PBEsol run on Co₄Ge₂HfSi₂Ta₂ [Immm] finished: formation energy from the elements = -0.66 eV atom⁻¹
r2SCAN run on SeSr₃Te₂(010) slab [Immm], 13.0 Å thin film finished: CBM depth below vacuum = 2.34 eV